Calculated properties

rhombohedral LiDy4MnCd2 (R-3m, #166)
functional: DFT-PBE
N(E) within ~0.2 eV of EF: 7.946 states/eV per atom
spin polarization around the Fermi energy: -91.97 %
largest on-site spin moment: 4.649 μ_B

orthorhombic Cd2SnZnO4 (Pmm2, #25)
functional: DFT-PBE
unit-cell edge length a: 3.580 Å
unit cell dimension b: 7.485 Å
length of lattice vector c: 4.869 Å
density: 6.019 g/cm³
average nearest-neighbor distance: 2.088 Å

orthorhombic Y3Sc4AlN8 (Pmmm, #47)
functional: PET-OMat-S (machine-learned potential)
remark: without LO-TO splitting
highest optical phonon frequency at Γ: 668 1/cm

rhombohedral Sc2GaAl2N5 (R3m, #160)
functional: DFT (LDA)
mean atomic volume: 11.8 Å³/atom